Ga4InAs4Sb in Imm2 / r²SCAN / harmonic mean of the directional hole effective masses 0.066 m0
InBiSb2Se6 in Cm / rVV10 (remark: doubtful) / harmonic mean of the directional hole effective masses 0.252 m0
AlAg2BO4 in I-4 / r²SCAN (remark: doubtful) / harmonic mean of the directional hole effective masses 3.213 m0
AlCd2AgS4 in Ama2 / r²SCAN / harmonic mean of the directional hole effective masses 0.507 m0
ScCuSSe in C2/m / PBEsol / harmonic mean of the directional hole effective masses 0.312 m0 / Hill-averaged shear modulus GH 34.47 GPa / Young's modulus (Voigt–Reuss–Hill average) 88.83 GPa / Poisson's ratio (Voigt–Reuss–Hill average) 0.289 / speed of sound (longitudinal, polycrystalline) 4.895 km s⁻¹
TaRb3Se2Po2 in Fmm2 / SCAN+rVV10 / harmonic mean of the directional hole effective masses 0.848 m0
TlBeSbCl6 in P3, isolated sheet, 2 layers thick / HSE06 (remark: doubtful) / harmonic mean of the directional hole effective masses 8.011 m0
titanium(II) chloride in R3m, isolated sheet, 3 layers thick / rVV10 / harmonic mean of the directional hole effective masses 0.665 m0
HfSe2I2 in P-1 / rev-vdW-DF2 / harmonic mean of the directional hole effective masses 0.903 m0
Ga2AlIn3P6 in Cm / LDA / harmonic mean of the directional hole effective masses 0.180 m0
BiInCs2I6 in R-3 / r²SCAN / harmonic mean of the directional hole effective masses 0.095 m0
titanium(IV) oxide in C2/c / r²SCAN (remark: doubtful) / harmonic mean of the directional hole effective masses 2.443 m0 [experiment: TiO2 (anatase, I41/amd): hole mass 0.8 m_e (298 K)]